DFT results

r2SCAN+rVV10 gives an O atom (in C3NiO3; bonded to C; one of 3 alike) of the adsorbed product of the step Ni(CO)4 → Ni(CO)3* + CO on α-cristobalite SiO2(101) surface with 4.9 single silanol groups per nm² (0.61 nm⁻² coverage) (remark: the product may have lower forms) an O–C bond length of 1.15 Å and a Δz above the uppermost heavy atom of the adsorbate-free surface of 1.0 Å.

TASK predicts that Ga-site Sn near the a-HfO2/a-InGaZnO4 interface (1.2 angstroms inside the InGaZnO4 (amorphous) from interface 1) (remark: one site in one model; one charge is only metastable; the glass itself may hold the carrier; includes a wider rearrangement of the stack; an unsure charge correction; the same calculation in HSE06 missed its lab check) has a defect level (+1/-1) above EV of a-InGaZnO4 of 3.00 eV.

ωB97M-V//r2SCAN+rVV10 predicts that the reaction O-H* + InMe3 → O-InMe2* + CH4 (first ligand exchange) on hydroxylated m-ZrO2 ((-111)) with surface densities of 2.3 terminal OH, 2.3 bridging OH and 2.3 H2O per nm² (lateral cell area of 1.33 nm²) (remark: not checked against measurements; other bonds change too) has a binding energy before reaction (negative if bound) of -1.12 eV.

LAK ΔSCF on r2SCAN geometries predicts that an O atom (neighbours Zn at 1.95 Å (which has 4 O), In at 2.07 Å (5 O), In at 2.14 Å (6 O), In at 2.25 Å (5 O); 2.55 Å from the defect) at an O vacancy (charge 0; the missing O was bonded to 3 In and 1 Zn; nearest metals Zn at 1.6 Å, In at 2.0 Å, In at 2.0 Å, In at 2.9 Å and In at 3.1 Å) in amorphous In-Zn oxide (In:Zn = 1:1) (remark: not checked against measurements; a learned potential made the glass) has a core-electron binding energy shift ΔCEBE of O 1s from the O mean in the defect-free film of 0.09 eV.

DFT-r2SCAN predicts that a self-supporting film (orientation (100), thickness 1.16 nm) of Mo3Si (No. 223) (9 atomic layers, both faces Mo/Si-terminated, 300 K, current along the more conductive in-plane <100> axis, by projection on atomic spheres) has a ballistic conductance projected onto layer 1 from the top (Mo + Si), normalized to the total of 20.3 %, a relative contribution of atomic layer 2 from the top (molybdenum) to the ballistic conductance of 7.0 %, a ballistic conductance projected onto layer 3 from the top (Mo + Si), normalized to the total of 11.7 %, a relative contribution of atomic layer 4 from the top (molybdenum) to the ballistic conductance of 5.1 % and a ballistic conductance projected onto layer 5 from the top (Mo + Si), normalized to the total of 11.9 %.

r2SCAN+rVV10//rev-vdW-DF2 predicts that B(ads) on Rh(211) predosed with B to 11.2 atoms per nm² (lateral cell area: 1.78 nm²) (remark: the same calculation in rev-vdW-DF2 missed its lab check on clean surfaces; the slab's lower magnetic state isn't used; the clean surface's cell may differ in width) has an adsorption energy penalty vs. the clean surface (positive = weaker binding) of 1.00 eV.

rev-vdW-DF2 predicts that CH2OH* on C6H6-precovered Mo(321), 1.2 C6H6 nm⁻² (lateral cell area: 1.67 nm²) has a shortest C–Mo bond length between adsorbate and surface of 2.28 Å, a shortest O–Mo bond length between adsorbate and surface of 2.25 Å, a largest C-H bond length inside the adsorbate of 1.12 Å, a C–O bond length in the adsorbate of 1.47 Å and an O–H bond length in the adsorbate of 1.00 Å.

r2SCAN+rVV10 predicts that one adsorbed Ag atom on the bare (100) surface of ZrN (remark: the program warned about an electronic state) has a shortest interatomic distance to Zr at the equilibrium adsorption site (lowest in energy) of 3.01 Å, a perpendicular height over the clean surface's highest atom, in the most favorable site of 2.51 Å, a Bader charge q in the most favorable site of -0.58 e and an absolute Hirshfeld spin moment of the adatom at its most stable site of 0.00 μ_B.

LC-ωPBE-D3(BJ)/SMD//B3LYP-D4 gives the breaking of the Ge-O bond in a cluster model of GeO2, GeCl(OH)2-OGeH3, on reaction with H3PO4 in the aqueous phase (associative pathway, 3 additional explicit waters, etchant concentration 1 mol/L) (remark: this method missed its lab check) a Gibbs free energy of the product complex relative to the separated reactants at 25 °C of 21.0 kJ mol⁻¹.

HSE06+rVV10 on r2SCAN+rVV10 geometries gives a single Na atom on free-standing 1L 1H-MoS2 with one S vacancy in the upper face at ε = +6% (biaxial tension) (remark: the same calculation in r2SCAN+rVV10 missed its lab check) a depth of the deepest binding site below the free-atom energy (positive if bound) of 2.79 eV, a ΔETS for atom permeation, referenced to the gas-phase atom of -0.07 eV, a most favourable site energy, adatom on the perfect sheet taken as zero of -0.24 eV and a relative energy of the pass-through transition state (zero: adatom on pristine sheet) of 2.49 eV.

DFT-HSE06 gives Zn on Hf's site near the interface of amorphous HfO2 on amorphous InGa3Zn2O8 (0.9 Å into the amorphous HfO2 from interface 2, at a site bonded to 6 O) (remark: one site in one model) a net spin moment, q = -2 of 0.00 μ_B, a minimum bond length at the Zn atom (Zn–O bond), charge state -2 of 1.930 Å and a Q(Zn) from IAO analysis, charge state -2 of 1.53 e.

HSE06 ΔSCF on r2SCAN+rVV10 geometries predicts that a surface Zn atom (bonded to 3 O, and to N of the adsorbate; 0.1 Å above the adsorbate-free surface's top heavy atom; one of 2 alike) beside the adsorbed product of the step Zr(NMe2)4 → Zr(NMe2)3* + NMe2* on bare wurtzite ZnO(10-10) (coverage 0.75 per nm²) (remark: its lab check passed, but had no case like this; its calibration, in a metal, may not carry over; the product may have lower forms) has a Zn 2p3/2 binding energy (referenced to the vacuum level of the adsorbate-free surface, calibrated to one measured line) of 1026.13 eV.

transition-state theory on rev-vdW-DF2//r2SCAN+rVV10 gives the reaction O-Co(C5H5)* + H2O → O-Co(OH)* + CpH (co-reactant's ligand exchange; following O-H* + CoCp2 → O-Co(C5H5)* + CpH; the grafted Co is bonded to two O of the surface) on hydroxylated monoclinic HfO2(-111), with 2.3 terminal OH and 2.3 bridging OH per nm² (1.31 nm² cell) (remark: r2SCAN+rVV10 missed its lab check on barriers; a spin crossing wasn't calculated; the barrier may be largely the molecule's release from another site; the products lie above the transition state) a log10 of the reaction rate per free site in s⁻¹ from the gas at 1 Torr and 300 °C of 2.7, a log10 of the reaction rate per free site in s⁻¹ from the gas at 1 Torr and 400 °C of 2.5, a log₁₀ of the first-order rate constant for reaction from the adsorbed state, in s⁻¹, at 100 °C of -0.9, a log₁₀ of the first-order rate constant for reaction from the adsorbed state, in s⁻¹, at 200 °C of 2.0, a log₁₀ of the first-order rate constant for reaction from the adsorbed state, in s⁻¹, at 300 °C of 3.9 and a log₁₀ of the first-order rate constant for reaction from the adsorbed state, in s⁻¹, at 400 °C of 5.2.

r2SCAN+rVV10//rev-vdW-DF2 gives scission of surface-bound Ru(PF3)3 into surface-bound Ru(PF3)2 and PF3 on the Al/Ru termination of RuAl(110) (remark: this method puts whole depositions too far uphill; a pose with a barely broken bond is lower; the slab's lower magnetic state isn't used) an energy of reaction with all species adsorbed separately of -0.62 eV.

r2SCAN with semicore states predicts that an O atom (bonded to 1 In and 2 Ga at 1.85 to 2.10 Å) in a-InGaO (In:Ga = 1:2) (undefected host, quenched structure no. 6) (remark: such values missed their lab check; a learned potential made the glass) has a ¹⁷O quadrupole coupling C_Q (eQV_zz/h) of 4.07 MHz.

ωB97X-D3(BJ) predicts that the entrance-channel complex of the gas-phase In(CH3)(OH)2 + H2O → In(OH)3 + CH4 protolysis (in the singlet electronic state) has a S − S(separated reactants) at 298 K and 1 bar of -133.4 J/(mol K) and a Hirshfeld charge of the first reactant fragment of -0.12 e.

PBEsol on HSE06 geometries predicts that the F_O–Al_Si complex in hafnon (HfSiO4) (charge -1, spin 1/2, about Cs symmetry, nucleus: F with 1 Al at 1.74 Å and 2 Hf at 2.23 to 2.35 Å, part of the defect, 2.23 Å from the atom with the most spin) (remark: this charge is never the stable one; in a test radical the isotropic part was over 25% off the all-electron value) has an isotropic ¹⁹F hyperfine coupling constant of -12.0 MHz and an anisotropic hf coupling A_aniso of ¹⁹F (A∥ = A_iso + 2A_aniso) of 13.8 MHz.

DD-PBE0 on HSE06 geometries gives the Os_Ga defect in hexagonal GaN (charge 0, spin 1/2, about Cs symmetry, nucleus: Ga with 4 N at 1.92 to 1.95 Å, 3.36 Å from the atom with the most spin, mean of 2 alike) (remark: the isotropic part lacks core polarization) an A_iso(⁶⁹Ga) of 122 MHz and an axial hyperfine coupling constant b of ⁶⁹Ga (with A∥ = a + 2b) of 5.03 MHz.

LAK on r2SCAN geometries gives an O atom (neighbours Ga at 1.90 Å (which has 3 O), Zn at 1.91 Å (4 O), In at 2.12 Å (5 O); 2.48 Å from the defect) at an O vacancy holding one H (charge -1; as H on metal; the missing O was bonded to 1 In, 1 Ga and 1 Zn; nearest metals Ga at 1.5 Å, In at 1.8 Å, Zn at 2.1 Å, In at 3.6 Å and In at 3.6 Å) in a-In–Ga–Zn–O with cation ratio In:Ga:Zn = 2:1:1 (remark: such values missed their lab check; a learned potential made the glass; it may ionize in a larger cell; metals trap two of the electrons, and in HSE06 such forms are almost never as stable as charge +1) a ¹⁷O quadrupole coupling C_Q (eQV_zz/h) of 4.31 MHz and an electric field gradient asymmetry parameter of 0.66.

rev-vdW-DF2 gives an ordered monolayer of the carboxylic acid C12H25NO2 (R-COOH → RCOO* + ½ H2, R = 11-aminoundecyl) on bare Ag(111) (5.56 molecules per nm², 2 per cell) (remark: this kind of calculation missed its lab check; such tilts were far too large) an average tail tilt angle from the surface normal of 27 deg.

DFT-r2SCAN gives Sb on an interfacial Si site (coincidence interface, Si-terminated NiSi2(111) / Ta-terminated WC-type TaN(0001)) (A = 0.88 nm² per solute, coincidence lattice of 7:12 surface meshes, azimuthal rotation 10.9°, TaN strained by -1% and -1%) (remark: this method missed its lab check; an idealized interface, with no sites tried inside the TaN; the host has moments that may be an artifact; the conductor would break within itself first) a Rice-Wang embrittlement energy per solute atom, signed negative for embrittlers and positive for cohesion enhancers, solute ending up on the TaN fracture surface of -2.49 eV and a ΔW_sep (solute on the TaN fracture surface) of -0.45 J/m^2.

DFT-HSE06 predicts that the Cu_Mg defect in MgZnO2 (No. 26) (alloy with ordered site occupancies) (remark: this method missed its lab check on levels) has a ZPL position for electron capture by a center of charge +1 of 3.19 eV, a Franck-Condon shift dFC for capture of an electron by a center of charge +1 of 0.89 eV, an average phonon energy ⟨ħω⟩ for electron trapping at a defect of charge +1 of 69 meV, a lower limit of the Huang-Rhys parameter for electron capture at q = +1 of 12.9, a classical energy barrier to non-radiative electron capture by the defect in charge state +1 of 1.48 eV and an emission peak energy for radiative electron capture in charge state +1 of 2.30 eV.

RPBE//r2SCAN+rVV10 gives the reaction Al(HCOO)* + 2 F* → Al vacancy + AlF2(HCOO)(g) at a top Al atom (originally bonded to 5 F) on α-AlF3 (11-20) (A = 1.39 nm² per surface cell) (remark: not checked against measurements) a desorption energy of the volatile etch product of 2.40 eV.

DFT-HSE06 gives Nb on Hf's site in a stack of monoclinic HfO2(010) between Mo(110) electrodes (2.4 Å from the electrode's outer plane at interface 1, at a site bonded to 1 Mo + 5 O, 9.4×10¹³ per cm²) (remark: one site in one model; includes another atom's leaving its site; only its sign was checked against measurements) an electron barrier shift (positive for an increase in effective work function) of 0.06 eV.

PBE0-D3(BJ)/SMD//B3LYP-D4 predicts that H3O⁺-promoted hydrolysis of the Si–O bond in the Sn silicate model cluster SiF3-OSn(OH)3 in water (associative pathway, 3 additional explicit waters, etchant concentration 1 mol/L) (remark: this method missed its lab check; includes the metal's uptake of water; the metal may hold too few waters; forms with a further bridge, which can be much lower, were left out) has a complexation free energy at 25 °C (reactant complex minus separated reactants) of -22.6 kJ mol⁻¹, a ΔG‡(TS1) vs. separated reactants (Si–O formation + H transfer, 25 °C) of 3.0 kJ mol⁻¹, a G_rel of the 1st intermediate (adduct, T = 25 °C, referenced to separated reactants) of -7.3 kJ mol⁻¹, a Gibbs energy ΔG of the 2nd intermediate (addition complex) relative to the infinitely separated reactants at 25 °C of -5.7 kJ mol⁻¹, a relative Gibbs energy of TS3 (Si-O scission, 25 °C, separated reactants = 0) of 9.3 kJ mol⁻¹ and a Gibbs free energy of the product complex relative to the separated reactants at 25 °C of -4.3 kJ mol⁻¹.

DFT-PBEsol predicts that phosphorus atom replacing rhodium at the Σ3 [1-10](111) symmetric tilt grain boundary in RhAl of CsCl type (solute coverage of one atom per 0.61 nm²) (remark: not checked against measurements; the fracture surfaces are metastable) has a Rice-Wang change in work of separation per solute atom, solute at its most stable site on either fracture surface (negative if embrittling) of -1.63 eV.

r2SCAN+rVV10 gives lithium and tantalum co-doped GaN, rocksalt phase, at 8.33% and 8.33% of the cation sites, respectively (fully relaxed Ga40Li4Ta4N48 supercell, one special quasi-random structure) (remark: not checked against measurements) a cell parameter a of 4.239 Å.

r2SCAN-D4/SMD//B3LYP-D4 with 12 explicit outer waters predicts that the aqueous equilibrium [Cr(C3H4N2)(H2O)5]³⁺ + C3H4N2 ⇌ [Cr(C3H4N2)2(H2O)4]³⁺ + H2O (ligand, in any protonation state: pyrazole) (remark: the same calculation in ωB97M-V/SMD missed its lab check; the method's mean absolute error on like measurements is 2.9 log units) has a log10 of the stability constant at 25 °C of 3.6.

PBEsol on HSE06 geometries predicts that the Rh_In defect in cubic In2O3 (charge +1, spin 1/2, on the In site with 6 O at a mean 2.18 Å, about Ci symmetry, nucleus: O with 4 In at 2.13 to 2.23 Å, 4.07 Å from the atom with the most spin, mean of 2 alike) has a ¹⁷O Fermi contact term of -1.84 MHz, an anisotropic ¹⁷O hyperfine coupling constant b (A∥ = a + 2b) of -2.81 MHz, a ¹⁷O quadrupolar coupling constant CQ of -0.95 MHz and a Voronoi atomic spin population ρ of 0.017 electrons.

RPBE on rescaled r2SCAN geometries predicts that the bound Cl–vacancy pair, with the vacancy on the Hf site, in HfB2 (No. 191) (Cl coordination: 4 B + 2 Hf, vacancy E_f included, Cl ref.: HCl with H2 evolved, Hf ref.: pure element) (remark: not checked against measurements) has a heat of solution without zero-point correction of 10.11 eV and a dissolution energy with r2SCAN zero-point correction of 10.12 eV.

r2SCAN+rVV10 gives a single F adatom on Zn(0001) (remark: this method missed its lab check on barriers) a lowest-barrier direction's hop activation energy of 0.068 eV.

PBEsol on rescaled r2SCAN geometries predicts that the bound C–vacancy pair, with the vacancy on the Mo site, in Mo3Al (No. 223) (C coordinated by 4 Mo and 2 Al, vacancy formation energy included, C referenced to diamond and removed Mo to elemental Mo) (remark: not checked against measurements) has a heat of solution without zero-point correction of 4.07 eV.